a free-standing (001) film of 6 cation layers cut from monoclinic (P21/c) HfO2, 2×1 cell, bare, doped with 1 Ce for Hf per 53 Å² cell, dopants in the second cation layer; one-shot HSE06 on r2SCAN+rVV10 orbitals and geometries (remark: the same calculation in r2SCAN+rVV10 missed its lab check); segregation energy from the film's middle (negative if favorable): -0.113 eV per Ce